crystal & symmetry & system & theory & remark & defect formation enthalpy with the Fermi energy at midgap [eV] & lowest-formation-energy charge state at midgap [e] \\
\hline
ScAl7N8 & Cm & Ca on Sc's site, an ordered alloy, with the pure elements as reservoirs & r2SCAN with HSE06 band edges & not checked against measurements & 3.38 & -1 \\